DFT results

LAK on r2SCAN geometries predicts that a Ga atom (bonded to 4 O; 3.68 Å from the defect) at an O vacancy holding one H (charge -1; as H on metal; the missing O was bonded to 1 In, 1 Ga and 1 Zn; nearest metals Zn at 1.6 Å, Ga at 2.1 Å, In at 2.7 Å, In at 3.6 Å and In at 3.7 Å) in low-density amorphous structure of InGaZnO4 at 5.24 grams per cubic centimetre (remark: such values missed their lab check; a learned potential made the glass; metals trap two of the electrons, and in HSE06 such forms are almost never as stable as charge +1; includes a lasting rearrangement of the glass) has a ⁷¹Ga C_Q of 13.6 MHz.